Computed values

InSi18As6 (P1) by r2SCAN → volumetric mass density 3.34 g/cm³, energy above the convex hull of competing phases 85 meV atom⁻¹, cohesive energy per atom 4.14 eV atom⁻¹, density of states at the Fermi level 0.20 per eV per atom